DFT results

formula	space group	case	method	WF [eV]
Rh2Pt	P-3m1	(0001) surface, 19.9 Å film	HSE03+SOC	5.15
tetragonal SrIrNiSb2 (100)	P4/nmm	11.4 Å film	HSE06	4.05